freestanding HfO2 membrane with (011) faces and 8 cation layers, derived from the polar oIII polymorph (Pca2_1), c as the polar axis, biaxial strain of +3%, no adsorbates, positive and negative faces defined by the unrelaxed slab's polarization by LDA on r2SCAN+rVV10 geometries (remark: not checked against measurements) → energy of the corresponding bulk at the same strain with respect to unstrained monoclinic (P21/c) bulk 152.2 meV per cation
a free-standing (001) film of 6 cation layers cut from polar orthorhombic (Pca21) ZrO2, polar axis c, at +3% biaxial strain, with 1 × (OH⁻ added on the positive face and H⁺ added on the negative face) per 28 Å² cell by HSE06 on r2SCAN+rVV10 geometries (remark: not checked against measurements) → energy of the corresponding bulk at the same strain with respect to unstrained monoclinic (P21/c) bulk 143.4 meV per cation
freestanding Hf0.5Zr0.5O2 membrane with (001) faces and 6 cation layers, derived from the polar oIII polymorph (Pca2_1), polar axis c, Hf and Zr in alternate planes, at -3% biaxial strain, bare, faces named by its polarization as cut by one-shot HSE06 on r2SCAN+rVV10 orbitals and geometries (remark: not checked against measurements) → energy of the corresponding bulk at the same strain with respect to unstrained monoclinic (P21/c) bulk 160.8 meV per cation